Si: the Si(001) surface with 1 B, 1 Cl and 2 H added, structure 3719a4 was studied in PBEsol, where its energy relative to the starting structure equals 0.24 eV.